Computed values

formula & case & functional & remark & result \\
\hline
a-InGaZnO (In:Ga:Zn = 2:3:1) & In atom (bonded to 6 O; 2.57 Å from the defect) at interstitial H (charge -1; as a hydroxyl; nearest metals Zn at 2.4 Å, In at 2.5 Å, In at 2.5 Å, In at 2.6 Å and In at 2.9 Å) & HSE06 on r2SCAN geometries & such values missed their lab check, which had only other elements; a learned potential made the glass; metals trap two of the electrons, and in HSE06 such forms are almost never as stable as charge +1; includes a lasting rearrangement of the glass & quadrupole coupling C_Q of ¹¹⁵In -311 MHz \\
a-InGaZnO (In:Ga:Zn = 2:1:2) & In atom (bonded to 6 O; 2.65 Å from the defect) at an O vacancy holding one H (charge +1; as H on metal; the missing O was bonded to 1 In and 2 Ga; nearest metals Ga at 2.1 Å, Ga at 2.4 Å, In at 2.7 Å, Zn at 3.2 Å and Zn at 3.2 Å) & HSE06 on r2SCAN geometries & such values missed their lab check, which had only other elements; a learned potential made the glass & quadrupole coupling C_Q of ¹¹⁵In -277 MHz \\
a-InGaZnO (In:Ga:Zn = 5:1:6) & In atom (bonded to 6 O; 2.59 Å from the defect) at an O vacancy holding two H (charge +2; as one H on metal and a hydroxyl; the missing O was bonded to 2 In and 1 Ga; nearest metals Ga at 1.7 Å, In at 2.1 Å, Zn at 3.2 Å, In at 3.3 Å and Zn at 3.4 Å) & HSE06 on r2SCAN geometries & such values missed their lab check, which had only other elements; a learned potential made the glass & quadrupole coupling C_Q of ¹¹⁵In -184 MHz \\
amorphous indium-gallium oxide (1:2 In:Ga) & In atom (bonded to 5 O; 3.48 Å from the defect) at an O vacancy holding one H (charge +1; as H on metal; the missing O was bonded to 2 In and 2 Ga; nearest metals Ga at 1.8 Å, Ga at 2.2 Å, In at 2.3 Å, In at 2.7 Å and Ga at 3.5 Å) & r²SCAN & such values missed their lab check, which had only other elements; a learned potential made the glass; includes a lasting rearrangement of the glass & quadrupole coupling C_Q of ¹¹⁵In 388 MHz; field-gradient asymmetry η 0.45 \\